DFT results

compound  case  method  remark  result
GaN(0001) with every outermost Ga singly capped (OH:H2O = 3:1), after adsorptive uptake of 3.8 HCl nm⁻²  in-plane supercell area: 1.05 nm2  r2SCAN+rVV10  a rebuilt layer, which a real surface needn't reach; the polar slab has an unscreened field; the starting surface has a lower form  mean Bader charge (added Cl bonded to 1 Ga) -0.64 e
β-Si3N4(10-10) surface bearing 4.5 NH2 and 4.5 NH per nm², with 0.8 HCl per nm² adsorbed  in-plane supercell area: 1.32 nm2  r2SCAN+rVV10  -  mean Bader charge (added H bonded to 1 N) 0.48 e; mean H-N bond length (added H bonded to 1 N) 1.033 Å
clean 4H-SiC(11-20) after uptake of 7.5 HBr/nm²  in-plane supercell area: 1.07 nm2  r2SCAN+rVV10  -  mean Bader charge (added Br bonded to 1 Si) -0.70 e; mean Br-Si bond length (added Br bonded to 1 Si) 2.241 Å
HCl-covered Si(111)-(2×2) adatom–rest-atom reconstruction (2.0 HCl per nm², starting from the bare surface)  in-plane supercell area: 1.53 nm2  r2SCAN+rVV10  a rebuilt layer, which a real surface needn't reach  mean Bader charge (added Cl bonded to 1 Si) -0.78 e; mean Cl-Si bond length (added Cl bonded to 1 Si) 2.068 Å
initially unpassivated ZrN(100) with fluorine adsorbed to an areal density of 4.8 atoms/nm²  in-plane supercell area: 0.84 nm2  r2SCAN+rVV10  -  mean Bader charge (added F bonded to 1 Zr) -0.71 e; mean F-Zr bond length (added F bonded to 1 Zr) 1.921 Å
fluorinated anatase TiO2(101), with 5.2 terminal F and 5.2 bridging F per nm², after adsorbing 5.2 HF per nm²  in-plane supercell area: 1.16 nm2  r2SCAN+rVV10  a rebuilt layer, which a real surface needn't reach  mean Bader charge (added H bonded to 1 O) 0.65 e; mean H-O bond length (added H bonded to 1 O) 0.973 Å
initially clean Ir(100) after adsorption of 6.8 O atoms per nm²  in-plane supercell area: 1.18 nm2  r2SCAN+rVV10  -  mean Bader charge (added O bonded to 2 Ir) -0.75 e; mean O-Ir bond length (added O bonded to 2 Ir) 1.906 Å